Simulation summary

cubic MgO in Fm-3m, No. 225, V(Mg)-Ga(Mg) associate, charge +2, spin 3/2, about C2v symmetry, nucleus: O with 6 Mg at 2.07 to 2.16 Å, 2.93 Å from the atom with the most spin, mean of 4 alike by r2SCAN on HSE06 geometries (remark: in a test radical the isotropic part was over 25% off the all-electron value) → isotropic ¹⁷O hyperfine constant A_iso -1.54 MHz, electron–nuclear dipolar coupling constant T for ¹⁷O (A∥ = A_iso + 2T) -2.34 MHz